PET-OMat-S (machine-learned potential) gives NiAlP (F-43m, No. 216) a Hill-averaged shear modulus G<sub>H</sub> of 36.55 GPa, a VRH Young's modulus of 100.5 GPa, a single-crystal elastic constant C11 of 163.2 GPa, a single-crystal elastic constant C12 of 118.4 GPa, a single-crystal elastic constant C44 of 50.71 GPa and a ν (Hill average) of 0.374.

HSE predicts that BaNbP<sub>2</sub>O<sub>8</sub> (C2/m, No. 12) has a Hill-averaged shear modulus G<sub>H</sub> of 34.27 GPa, a VRH Young's modulus of 87.59 GPa, a ν (Hill average) of 0.278, an isotropic aggregate V<sub>P</sub> of 5.322 km s⁻¹, a shear sound speed (polycrystalline) of 2.952 km s⁻¹ and a Debye temperature Θ<sub>D</sub> from the average sound velocity of 398.9 K.

PET-OMat-S (machine-learned potential) predicts that NbIrIn (P-62m, No. 189) has a Hill-averaged shear modulus G<sub>H</sub> of 68.08 GPa, a VRH Young's modulus of 181.5 GPa, a single-crystal elastic constant C11 of 286.0 GPa, a single-crystal elastic constant C12 of 173.1 GPa, a single-crystal elastic constant C13 of 106.6 GPa and a single-crystal elastic constant C33 of 292.1 GPa.

GGA-PBEsol predicts that Sc<sub>2</sub>InN<sub>3</sub> (Pmmm, No. 47) has a Hill-averaged shear modulus G<sub>H</sub> of 131.4 GPa, a VRH Young's modulus of 323.6 GPa, a ν (Hill average) of 0.231, an isotropic aggregate V<sub>P</sub> of 8.020 km s⁻¹ and a shear sound speed (polycrystalline) of 4.741 km s⁻¹.

MACE-MPA-0 (machine-learned potential) predicts that LuCoIn<sub>5</sub> (P4/mmm, No. 123) has a Hill-averaged shear modulus G<sub>H</sub> of 32.20 GPa, a VRH Young's modulus of 83.80 GPa, a single-crystal elastic constant C11 of 112.2 GPa, a single-crystal elastic constant C12 of 48.07 GPa, a single-crystal elastic constant C13 of 51.16 GPa and a single-crystal elastic constant C33 of 106.7 GPa.

PET-OMat-S (machine-learned potential) predicts that NbTi<sub>3</sub>Si<sub>4</sub> (Pmm2, No. 25) has a Hill-averaged shear modulus G<sub>H</sub> of 66.91 GPa, a VRH Young's modulus of 173.3 GPa, a ν (Hill average) of 0.295, an isotropic aggregate V<sub>P</sub> of 6.971 km s⁻¹, a shear sound speed (polycrystalline) of 3.759 km s⁻¹ and a Debye temperature Θ<sub>D</sub> from the average sound velocity of 503.3 K.

PET-OMat-S (machine-learned potential) gives Zr<sub>2</sub>W<sub>2</sub>C<sub>3</sub> (Imm2, No. 44) a Hill-averaged shear modulus G<sub>H</sub> of 145.0 GPa, a VRH Young's modulus of 362.7 GPa, a ν (Hill average) of 0.251, an isotropic aggregate V<sub>P</sub> of 6.367 km s⁻¹, a shear sound speed (polycrystalline) of 3.670 km s⁻¹ and a Debye temperature Θ<sub>D</sub> from the average sound velocity of 517.0 K.

SevenNet-l3i5 (machine-learned potential) gives TiNb3B4 (Cm) a Hill-averaged shear modulus G<sub>H</sub> of 136.9 GPa, a VRH Young's modulus of 343.0 GPa, a frequency of the highest optical mode at Γ in the computed cell of 579.6 cm-1, an energy relative to the composition-weighted average of NbB and TiB in their Cmcm forms of -8.266 meV per atom, a ν (Hill average) of 0.252 and an isotropic aggregate V<sub>P</sub> of 7.814 km s⁻¹.